Hf2S (space group P63/mmc), Nb substituting for Hf, 1 in 16 by MACE-MPA-0 (machine-learned potential) => substitutional energy 0.80 eV
Zn2SnSiP4 (space group #82), Ge on the P site, 1 in every 16 substituted by r2SCAN+SOC (remark: doubtful: it includes the strain energy of another functional's geometry) => substitutional energy 1.59 eV
Cr3Si-type Nb3Rh, Sn on the Rh site, 1 in every 8 substituted by r2SCAN => substitutional energy 0.76 eV
RhAgF6 (space group #148), Au on the Ag site, 1 in every 4 substituted by r2SCAN (remark: doubtful) => substitutional energy 1.20 eV
Ti3Ta4SiC4 (space group #156), Nb on the Ta site (site 1 of 4), 1 in every 16 substituted by r2SCAN => substitutional energy 0.02 eV
Mg2Pb5Se7 (space group P-1), Au substituting for Mg, 1 in 4 by PET-OMAD-S (machine-learned potential) => substitutional energy 2.90 eV
Co2AuSi4 (space group #166), Cd on the Au site, 1 in every 4 substituted by r2SCAN+SOC => substitutional energy 0.31 eV
WCl4 (space group C2/m), Te substituting for Cl (site 1 of 3), 1 in 24 by HSE06 (remark: doubtful: it includes the strain energy of another functional's geometry) => substitutional energy 0.96 eV
pyrite-type PbO2 (space group #205), Al on the Pb site, 1 in every 16 substituted by GAM (remark: doubtful: the cell isn't fully relaxed) => substitutional energy -1.56 eV
A15 V3Pd, Sn on the vanadium site, 1 in every 24 substituted by HSE06 => substitutional energy -0.24 eV
Pt2CuAl (space group P4/mmm), Ta substituting for Al, 1 in 8 by optPBE-vdW => substitutional energy 0.90 eV
Mn3Fe4 (space group #146), Pt on the Fe site (site 2 of 2), 1 in every 20 substituted by PET-OMat-S (machine-learned potential) => substitutional energy -0.14 eV
Ga6PAs4Sb (space group #25), Si on the As site (site 3 of 4), 1 in every 8 substituted by LDA (remark: doubtful: it includes the strain energy of another functional's geometry) => substitutional energy 1.27 eV
La2O (space group #123), P on the O site, 1 in every 8 substituted by LDA (remark: doubtful: it includes the strain energy of another functional's geometry) => substitutional energy 4.28 eV
SrCu2O3 (space group #65), Sc on the Cu site, 1 in every 12 substituted by r2SCAN+rVV10 => substitutional energy -5.81 eV
BiSb3Se4Te2 (space group P1), Sn substituting for Sb (site 2 of 3), 1 in 9 by SevenNet-0+D3(BJ) (machine-learned potential) => substitutional energy -0.41 eV